DFT results

Mn-Ni-Ga compound MnNi6Ga (P-6m2)
functional: rev-vdW-DF2
net magnetic moment μ: 0.62 μ_B/atom

Rb3KAg2P2 (rubidium potassium silver phosphide) (Pm), Cd(Ag), 1 in every 8 substituted
functional: PBEsol
substitution energy: 0.73 eV

Ga2AlN2P (P3m1)
functional: LDA
density of electronic states g(E) within roughly 0.4 eV on either side of the Fermi level: 0.098 states/eV per atom

BaCa2P2 (barium calcium phosphide) (P-3m1)
functional: HISS
computed minimum direct band gap: 2.559 eV

Ba-Pd-In compound Ba3Pd7In2 (C2/m), (100) surface, film 4.7 angstroms in thickness
functional: AM05
density of electronic states g(E) within roughly 0.2 eV on either side of the Fermi level: 0.424 states/eV per atom

U-Pd-Ga compound UPdGa (P-62m), Zn(Pd) (next to 6 Ga and 3 U), doped with 16.7% zinc
functional: HSE06
density of electronic states g(E) within roughly 0.4 eV on either side of the Fermi level: 0.382 states/eV per atom
spin polarisation in the vicinity of the Fermi level: 11.45 %
net magnetic moment of the simulation cell (spin only): 14.14 μB
largest on-site spin moment: 2.085 μB

YNi6Ge6 (yttrium nickel germanide) (P6/mmm), (10-11) surface, film 11.5 angstroms in thickness
functional: PBEsol
density of electronic states g(E) within roughly 0.2 eV on either side of the Fermi level: 0.669 states/eV per atom

KCrO2 (potassium chromium oxide) (C2/m), Sn(Cr), 1 in every 8 substituted
functional: LAK
remark: doubtful: the run may have ended in a false, metastable or unconverged electronic or spin state
net magnetic moment of the simulation cell (spin only): 2 μB

La2NBi (P4/nmm), (100) surface, 9.5 Å film
functional: HSE06
ionization potential: 3.13 eV

Ba1 Cd1 O8 S2 (P-1)
functional: MACE-MPA-0 (machine-learned potential)
atomic volume: 14.3 Å³/atom

ZnSnF6 (zinc tin fluoride) (R-3), Ga(Sn), 1 in every 4 substituted
functional: optB88-vdW
computed largest Eg near the Fermi energy: 3.982 eV
computed E_LUMO − E_HOMO: 0.000 eV

Zr5TiTa2N2 (zirconium titanium tantalum nitride) (I4/mmm)
functional: SevenNet-l3i5 (machine-learned potential)
VRH shear modulus G: 34.58 GPa
Young's modulus (Voigt–Reuss–Hill average): 95.51 GPa
highest phonon frequency at q = 0 for the cell used in the calculation: 546.1 1/cm
Poisson's ratio (Voigt–Reuss–Hill average): 0.381
longitudinal sound speed in the polycrystalline material: 4.692 km s⁻¹
aggregate shear-wave velocity VS: 2.058 km s⁻¹